We ran PBE on Al(1 1 1) surface (d_slab = 11.6 Å) and found that its density of states within about 0.2 eV of the Fermi level is 0.428 states/eV per atom. When LiCuClBr(11-20) surface (P3m1, trigonal) (d_slab = 3.9 Å) is calculated with r2SCAN, the ionization potential is 5.20 eV. We ran MACE-MPA-0 (machine-learned potential) on a neutral Fe-on-Ni antisite in Fe2Pt3PdNi2 (Cmmm) (32-atom cell, from the pure elements) and found that its formation energy is -0.02 eV. We ran PET-MAD-S 1.6 (machine-learned potential) on WC-type MoP(11-20) surface (d_slab = 6.5 Å) and found that its surface energy is 2.51 J/m². When substitutional oxygen on the carbon site in Ta3Nb3C2B4 (P-3m1, trigonal) (1/6 substitution) is calculated with r2SCAN, the lattice constant a is 3.226 Å, the lattice constant c is 15.81 Å, the mean distance from the doped site to its 6 nearest neighbours is 2.401 Å and the change in volume per atom is 0.500 %. When substitutional tin on the silicon site (site 2 of 3) in Ge3Si3N8 (Pm, monoclinic) (1/6 substitution) is calculated with PBEsol, the lattice constant a is 7.919 Å, the lattice constant b is 3.039 Å, the lattice constant c is 7.965 Å, the mean distance from the doped site to its 4 nearest neighbours is 1.982 Å and the change in volume per atom is 3.890 %. When TiTa2NbO8 (C2/m) is calculated with r2SCAN, the volume is 11.5 Å³ per atom. When CoAl(10-10) surface (R-3m, rhombohedral) (d_slab = 5.4 Å) is calculated with r2SCAN, the net magnetic moment is 0.61 μB per atom.